Calculated properties

compound  system  method  remark  distance between the two bonded nitrogen atoms [Å]  highest harmonic LVM wavenumber of the defect in a rigid host [cm^-1]  ⟨q_Bader⟩ of those N atoms [e]
interstitial N2 in a-InGaZnO4 (cooling rate 3 K/ps)  q = 0, N2 molecule with no N–metal bonds  r2SCAN  a learned potential made the glass  1.094  2388  -0.04
interstitial N2 molecule in 5:1:6 amorphous In-Ga-Zn oxide (ratio In:Ga:Zn)  charge 0, as an N2 molecule, with N bonded to no metal, and N bonded to In at 2.57 Å  r2SCAN  a learned potential made the glass  1.095  2367  -0.06